Computed values

1. Tc4Ta5Sr4K5O27 (P4/mmm, No. 123): r2SCAN meta-GGA formation energy per atom -2.69 eV atom⁻¹
2. Ir2Zn2SrBa3O12 (Pn-3m, No. 224): r2SCAN meta-GGA formation energy per atom -2.00 eV atom⁻¹
3. AlMnRu2 (Fm-3m, No. 225): r2SCAN meta-GGA formation energy per atom -0.49 eV atom⁻¹
4. Co2CuSe3 (Pnma, No. 62): r2SCAN+rVV10 formation energy per atom -0.20 eV atom⁻¹
5. CuLa2SiN4 (P1, No. 1): r2SCAN meta-GGA formation energy per atom -1.13 eV atom⁻¹
6. Al2GeSiTe6 (P-1): r2SCAN+rVV10 formation energy per atom -0.31 eV atom⁻¹
7. NaK6CsGe4Si4 (Pbca, No. 61): r2SCAN meta-GGA formation energy per atom -0.23 eV atom⁻¹
8. Mg3Cd2O5 (P63/mmc): r2SCAN meta-GGA formation energy per atom -2.17 eV atom⁻¹
9. VCuRb2O4 (P-4, No. 81): r2SCAN meta-GGA formation energy per atom -2.04 eV atom⁻¹
10. Cr6Ga2GeCN2 (R-3m): r2SCAN meta-GGA formation energy per atom -0.26 eV atom⁻¹
11. Ta4Ge (Pmn2_1, No. 31): r2SCAN meta-GGA formation energy per atom -0.19 eV atom⁻¹
12. ScGe3N5 (Pbca, No. 61): r2SCAN meta-GGA formation energy per atom -0.57 eV atom⁻¹
13. FeMnN2 (P-4m2, No. 115): GGA-PBEsol formation energy per atom -0.34 eV atom⁻¹
14. Mo2CoSn (Pmmm): r2SCAN meta-GGA formation energy per atom 0.23 eV atom⁻¹
15. In2GeTe (P-4m2), no spin: r2SCAN+rVV10 formation energy per atom -0.20 eV atom⁻¹
16. Ge3MoN3 (P21/c): r2SCAN meta-GGA formation energy per atom -0.18 eV atom⁻¹